Ba2InPbP (P2_1/m, No. 11) by r²SCAN+rVV10 -> optical absorption per unit volume of a small spherical particle in water between 400 and 700 nm 17 μm²/μm³, optical absorption per unit volume of a small spherical particle in water between 700 and 1350 nm 4.2 μm²/μm³
SrNi2Sn2 (C2/m, No. 12) by r2SCAN -> optical absorption per unit volume of a small spherical particle in water between 400 and 700 nm 24 μm²/μm³, optical absorption per unit volume of a small spherical particle in water between 700 and 1350 nm 7.1 μm²/μm³